optB88-vdW gives BaSrPtCl (P21/m) (remark: doubtful: it includes the strain energy of another functional's geometry) a ΔH_f of -1.55 eV per atom.
GGA-PBEsol gives monoclinic ordered GaP0.6As0.4 (Cm) a ΔH_f of -0.37 eV per atom.
AM05 predicts that tetragonal WCu2Ag (P4/mmm) has a ΔH_f of 0.24 eV per atom.
GGA-PBEsol predicts that Mg4RhAu (P4/mmm) has a ΔH_f of -0.40 eV per atom.
r²SCAN gives cubic MgZr3N (Pm-3m) a ΔH_f of -0.81 eV per atom.
GGA-PBEsol gives Sr2ZnPbTe4 (P2/m) a ΔH_f of -0.89 eV per atom.
MS-PBEl gives LaY2CuO6 (Pm) a ΔH_f of -2.75 eV per atom.
optB88-vdW predicts that trigonal TiSn2S5Se (P3m1) has a ΔH_f of -0.80 eV per atom.
GGA-PBEsol gives NaIBr2 (P63/mmc) a ΔH_f of -0.98 eV per atom.
MACE-MPA-0 (machine-learned potential) predicts that orthorhombic NbTa2Ge2Si4 (C222) has a ΔH_f of -0.42 eV per atom.
LDA gives hexagonal NaTlTe2 (P-6m2) (remark: doubtful: it includes the strain energy of another functional's geometry) a ΔH_f of -0.35 eV per atom.
r²SCAN predicts that orthorhombic Sc2TiN (Immm) has a ΔH_f of -1.06 eV per atom.